DFT results

When TiN(111)/Si(111) interface with interstitial H (0.65×10¹⁴ atoms/cm²) is calculated with r2SCAN (remark: another sort of site lies lower; the contact is strongly strained; an idealized interface; this method failed its lab check), the dopant segregation energy (interface minus Si bulk) is -2.29 eV and the segregation energy E_seg from the TiN interior is -3.19 eV.
When IrSi on Si(100), with Er segregated at the interface is calculated with r2SCAN, the interface energy per unit area is 0.82 J/m^2.
When PtSb(10-10)/KHoS2(10-14) is calculated with r2SCAN+rVV10, the shortest interatomic distance across the interface is 2.52 Å and the interface dipole Δ is 1.13 eV.
When I-42d ZnSnAs2(100) on P-4m2 InGaAs2(001) [zincblende (100)], fit 3 is calculated with r2SCAN+rVV10, the work of separation (WoS) is 1.91 J/m^2, the shortest interatomic distance across the interface is 2.43 Å and the interface dipole Δ is -0.12 eV.